First-principles data

PET-OMat-S (machine-learned potential) predicts that LaIrGe3 (I4mm) has a heat of formation of -0.7 eV per atom.

PBE+D3(BJ) gives GaAsP₂ (Cm, no. 8) a heat of formation of 0.0 eV per atom.

SevenNet-0+D3(BJ) (machine-learned potential) gives ScInAl₂O₆ (R3, no. 146) a heat of formation of -2.9 eV per atom.

DFT-PBE gives SnGeO4 (P-421m) a heat of formation of -1.6 eV per atom.

optB86b-vdW predicts that ZrCuSiAs (P4/nmm, no. 129) (remark: doubtful: it includes the strain energy of another functional's geometry) has a heat of formation of -0.6 eV per atom.

PET-MAD-S 1.6 (machine-learned potential) gives Heusler LiAg₂Sn (Fm3̄m, no. 225) a heat of formation of -0.2 eV per atom.

MACE-MPA-0 (machine-learned potential) gives SnSe₂O₆ (P2₁/c, no. 14) a heat of formation of -1.2 eV per atom.

MACE-MPA-0+D3(BJ) (machine-learned potential) gives PZT 50/50 (Pmm2, no. 25) a heat of formation of -2.6 eV per atom.